First-principles data

Compound  System  Method  Mo-O bond length in the transition state (breaking bond) [Å]  Modulus of the imaginary harmonic frequency of the transition structure on a rigid slab [cm⁻¹]  net charge on the adsorbate at the saddle point (Bader partitioning) [e]  Change in forward activation energy on including zero-point energy [eV]
oxygen transfer to the surface (MoO2Br2* → MoOBr2* + O*) on Si-terminated Mo3Si(110) with an initial Si adatom density of 8.9 nm⁻²  surface cell area 1.35 nm²  rev-vdW-DF2  3.33  35  -2.65  -0.01